{"compound": "HfZrN2", "space_group": "#43", "method": "DFT (r2SCAN)", "remark": "doubtful: it includes the strain energy of another functional's geometry", "ΔE vs. P-6m2 order [meV atom⁻¹]": 0.945}
{"compound": "WSSe", "space_group": "#164", "system": "ordered, space group P-3m1, 14% unlike pairs", "method": "PET-OMat-S+D3(BJ) (machine-learned potential)", "ΔE vs. P-6m2 order [meV atom⁻¹]": -4.998}